Cd$_{5}$ZnO$_{6}$ (space group C2/m, no. 12), interstitial phosphorus ($\mathrm{P_{i}}$) | the study of a defect (r2SCAN, against HSE06's band edges) | defect's formation energy in mid-gap, under the growth that favours it: -2.26 eV | interstitial's formation energy in mid-gap, from its element: -5.49 eV
Al$_{2}$GeI$_{8}$ (space group C2/m, no. 12), beryllium substitutional on aluminum ($\mathrm{Be_{Al}}$) | the study of a defect (r2SCAN+rVV10, against HSE06's band edges, with one trapped carrier's self-interaction removed) | defect's formation energy in mid-gap, under the growth that favours it: 0.18 eV
GeAs$_{4}$Te$_{7}$ (space group P-3m1, no. 164), magnesium substitutional on arsenic ($\mathrm{Mg_{As}}$) | the study of a defect (r2SCAN+rVV10, against HSE06's band edges) | defect's formation energy in mid-gap, under the growth that favours it: -0.01 eV
Ca$_{4}$Bi$_{2}$O (space group I4/mmm, no. 139), interstitial magnesium ($\mathrm{Mg_{i}}$) | the study of a defect (r2SCAN+rVV10, against HSE06's band edges) | defect's formation energy in mid-gap, under the growth that favours it: 1.33 eV | interstitial's formation energy in mid-gap, from its element: 1.33 eV
Ca2GeO4 (space group Pnma), interstitial P | the study of a defect (r2SCAN, against HSE06's band edges) | defect's formation energy in mid-gap, under the growth that favours it: 5.11 eV | interstitial's formation energy in mid-gap, from its element: 2.75 eV
Hg2CdTe2S (space group Cmc21), interstitial Cu | the study of a defect (r2SCAN+rVV10, against HSE06's band edges) | defect's formation energy in mid-gap, under the growth that favours it: 0.42 eV | interstitial's formation energy in mid-gap, from its element: 0.42 eV
SnGe2O6 (space group C2/c), interstitial H | the study of a defect (r2SCAN, against HSE06's band edges) | defect's formation energy in mid-gap, under the growth that favours it: -0.45 eV
YBiO$_{3}$ (space group R3c, no. 161), yttrium monovacancy ($\mathrm{V_{Y}}$) | the study of a defect (r2SCAN, against HSE06's band edges) | defect's formation energy in mid-gap, under the growth that favours it: 1.05 eV
Mg3HgTe4 (space group P-43m), interstitial P | the study of a defect (r2SCAN+rVV10, against HSE06's band edges, with one trapped carrier's self-interaction removed) | defect's formation energy in mid-gap, under the growth that favours it: 2.33 eV | interstitial's formation energy in mid-gap, from its element: 2.32 eV
ordered Mg$_{0.8}$Zn$_{0.2}$Se (space group R3m, no. 160), antimony substitutional on selenium ($\mathrm{Sb_{Se}}$) | the study of a defect (r2SCAN+rVV10, against HSE06's band edges) | defect's formation energy in mid-gap, under the growth that favours it: 2.00 eV
Ba2Y2O5 (space group C2/m), Rb on Ba's site | the study of a defect (r2SCAN, against HSE06's band edges, with one trapped carrier's self-interaction removed) | defect's formation energy in mid-gap, under the growth that favours it: -0.40 eV
paratellurite (TeO$_{2}$), antimony substitutional on tellurium ($\mathrm{Sb_{Te}}$) | the study of a defect (r2SCAN, against HSE06's band edges, with one trapped carrier's self-interaction removed) | defect's formation energy in mid-gap, under the growth that favours it: 0.54 eV
SiSeS (space group P21/c), Sb on Si's site | the study of a defect (r2SCAN+rVV10, against HSE06's band edges) | defect's formation energy in mid-gap, under the growth that favours it: 1.29 eV
Sc$_{2}$Se$_{3}$ (space group Fddd, no. 70), interstitial silver ($\mathrm{Ag_{i}}$) | the study of a defect (r2SCAN, against HSE06's band edges) | defect's formation energy in mid-gap, under the growth that favours it: 0.38 eV | interstitial's formation energy in mid-gap, from its element: 0.38 eV
MgHg4Se5 (space group I-4m2), interstitial H | the study of a defect (r2SCAN+rVV10, against HSE06's band edges) | defect's formation energy in mid-gap, under the growth that favours it: 0.77 eV
Bi$_{2}$ZrO$_{5}$ (space group Pnma, no. 62), interstitial zinc ($\mathrm{Zn_{i}}$) | the study of a defect (r2SCAN, against HSE06's band edges) | defect's formation energy in mid-gap, under the growth that favours it: 1.54 eV | interstitial's formation energy in mid-gap, from its element: 0.40 eV